DFT results

Q: What does r2SCAN give for CaMoNiP2 (I-4m2)?
A: The formation energy is -0.81 eV per atom.

Q: What does r2SCAN give for TlSH (Cmcm)?
A: The band centre from the valence band top (filled shells, S 3p) is -3.06 eV.

Task: estimate the r2SCAN result for SrIrO4 (Cmc2_1).
Answer: electron mass (along a) 0.44 m_e, electron mass (along c) 2.9 m_e and electron mass (along b) 7.0 m_e

Q: What does r2SCAN give for Na2MgIrO4 (P2/m)?
A: The cohesive energy with spin-orbit coupling is 4.49 eV/atom.

Task: estimate the r2SCAN result for MgRu2Al3 (P4/mmm).
Answer: elastic constant (C11) 290 GPa, elastic constant (C12) 91.8 GPa, elastic constant (C13) 83.9 GPa, elastic constant (C33) 142 GPa, elastic constant (C44) 112 GPa and elastic constant (C66) 117 GPa

Q: What does r2SCAN give for Cu5ZnAl2 (P4/mmm)?
A: The states at the Fermi level per eV per atom of its element (Cu 3d) is 0.076, the states at the Fermi level per eV per atom of its element (Zn 3d) is 0.010 and the states at the Fermi level per eV per atom of its element (Al 3p) is 0.36.

Q: What does r2SCAN + spin-orbit coupling give for TlVO2(TeO3) (Pna2_1)?
A: The valence spin splitting is 0.00 meV, the conduction spin splitting is 21 meV and the conduction spin splitting coefficient α is 0.14 eV Å.

Task: estimate the r2SCAN result for MoNiGe (Pnma).
Answer: nearest neighbours (Ni–Ge) 2.31 Å and nearest neighbours (Mo–Ge) 2.62 Å